## In<sub>5</sub>BP<sub>2</sub>As<sub>4</sub> [P1, #1]
DFT (PBEsol) results
remark: doubtful: it includes the strain energy of another functional's geometry
ΔE<sub>f</sub>: -0.02 eV/atom

## KP<sub>2</sub> [Fd-3m, #227]
DFT (PBE) results
remark: doubtful
ΔE<sub>f</sub>: 0.13 eV/atom

## Ti<sub>3</sub>PtSi<sub>4</sub> [Pm, #6]
DFT (PBEsol) results
ΔE<sub>f</sub>: -0.65 eV/atom

## ordered In0.25Ga0.25Al0.5Sb [P-42m, #111]
DFT (PBEsol) results
ΔE<sub>f</sub>: -0.11 eV/atom

## Sn<sub>2</sub>HfTiO<sub>6</sub> [Pmm2, #25]
SevenNet-0 (machine-learned potential) results
ΔE<sub>f</sub>: -2.44 eV/atom

## Au<sub>2</sub>PbP<sub>2</sub> [Cmcm, #63]
DFT (PBE) results
ΔE<sub>f</sub>: -0.17 eV/atom

## Hf3Ge3N8 [R3]
DFT (PBEsol) results
ΔE<sub>f</sub>: -0.76 eV/atom

## ZnHgSeTe [P3m1]
DFT-LDA results
remark: doubtful: it includes the strain energy of another functional's geometry
ΔE<sub>f</sub>: -0.32 eV/atom

## Na2CdSiO4 [C2221]
DFT-LDA results
remark: doubtful: it includes the strain energy of another functional's geometry
ΔE<sub>f</sub>: -2.36 eV/atom

## AgHg<sub>2</sub>InSe<sub>4</sub> [Cm, #8]
DFT (PBE) results
ΔE<sub>f</sub>: -0.31 eV/atom

## Au<sub>3</sub>In<sub>2</sub>Sb [C2/m, #12]
DFT (PBE) results
ΔE<sub>f</sub>: -0.05 eV/atom

## Ag2AuIn3Sn2 [Pm]
SevenNet-l3i5 (machine-learned potential) results
ΔE<sub>f</sub>: -0.05 eV/atom

## PbZnSe<sub>2</sub> [R3m, #160]
DFT (PBE) results
ΔE<sub>f</sub>: -0.48 eV/atom

## HZO [P2<sub>1</sub>, #4]
RPBE results
ΔE<sub>f</sub>: -3.48 eV/atom

## Cu<sub>4</sub>In<sub>3</sub>AlO<sub>8</sub> [C2/m, #12]
MACE-MPA-0+D3(BJ) (machine-learned potential) results
ΔE<sub>f</sub>: -1.47 eV/atom

## Na<sub>2</sub>LiScCl<sub>6</sub> [Fm-3m, #225]
MS2 results
remark: doubtful: it includes the strain energy of another functional's geometry
ΔE<sub>f</sub>: -2.00 eV/atom